crystal, space group, system, theory, remark, enthalpy of formation [eV/atom]
ScIn3S6, R32, R32 order with 38% unlike pairs, TM, doubtful: it includes the strain energy of another functional's geometry, -1.0
tetragonal SrKSb, P4/nmm, -, HSE06 hybrid DFT, -, -0.9
rhombohedral ZrMnSc2O6, R3, -, r2SCAN meta-GGA, -, -3.4
cubic GaCo4U, F-43m, -, HSE06 hybrid DFT, -, 0.3